{"compound": "RhSn₄ intermetallic", "space_group": "I4₁/acd, no. 142", "system": "(110)-oriented surface, thickness t = 6.6 Å", "method": "PBEsol", "density of states N(E) averaged over approximately EF ± 0.2 eV [states/eV per atom]": 0.578}
{"compound": "Y₃Co₂Sn₃ intermetallic", "space_group": "C2/m, no. 12", "method": "AM05", "density of states N(E) averaged over approximately EF ± 0.2 eV [states/eV per atom]": 0.666}
{"compound": "Pt₂CuAl intermetallic", "space_group": "I4/mmm, no. 139", "system": "(100)-oriented surface, thickness t = 6.0 Å", "method": "r2SCAN+SOC", "density of states N(E) averaged over approximately EF ± 0.2 eV [states/eV per atom]": 0.383}
{"compound": "Mg₂Au₄CuSn intermetallic", "space_group": "R3̄m, no. 166", "system": "(101̄0)-oriented surface, thickness t = 6.6 Å", "method": "vdW-DF2", "remark": "doubtful", "density of states N(E) averaged over approximately EF ± 0.2 eV [states/eV per atom]": 0.378}
{"compound": "gold fluoride AuF₂", "space_group": "Cmce, no. 64", "method": "LDA", "density of states N(E) averaged over approximately EF ± 0.2 eV [states/eV per atom]": 0.484}
{"compound": "Hf₂Sn intermetallic", "space_group": "I4/mcm, no. 140", "system": "(101)-oriented surface, thickness t = 12.9 Å", "method": "LDA", "density of states N(E) averaged over approximately EF ± 0.2 eV [states/eV per atom]": 0.599}
{"compound": "lanthanum scandium rhodium silicide LaScRhSi₂", "space_group": "I4̄m2, no. 119", "method": "vdW-DF", "density of states N(E) averaged over approximately EF ± 0.2 eV [states/eV per atom]": 0.509}
{"compound": "PtAuAg₂ intermetallic", "space_group": "Pmm2, no. 25", "system": "(110)-oriented surface, thickness t = 9.2 Å", "method": "HSE06", "remark": "doubtful", "density of states N(E) averaged over approximately EF ± 0.2 eV [states/eV per atom]": 0.277}
{"compound": "Rh₃Pt intermetallic", "space_group": "P6₃/mmc, no. 194", "system": "(0001)-oriented surface, thickness t = 4.4 Å", "method": "HSE06", "remark": "doubtful", "density of states N(E) averaged over approximately EF ± 0.2 eV [states/eV per atom]": 0.659}
{"compound": "WCr intermetallic", "space_group": "Pm3̄m, no. 221", "system": "(110)-oriented surface, thickness t = 6.4 Å", "method": "HSE12", "density of states N(E) averaged over approximately EF ± 0.2 eV [states/eV per atom]": 0.565}
{"compound": "barium indium phosphide BaInP", "system": "slab model of the (100) surface, roughly 8 angstroms thick, using the ordered phase's crystallographic axes", "method": "HSE06", "remark": "doubtful", "density of states N(E) averaged over approximately EF ± 0.2 eV [states/eV per atom]": 0.234}
{"compound": "BaIrRh₂In₄ intermetallic", "space_group": "R3̄m, no. 166", "system": "(101̄0)-oriented surface, thickness t = 6.5 Å", "method": "HSE06", "density of states N(E) averaged over approximately EF ± 0.2 eV [states/eV per atom]": 0.456}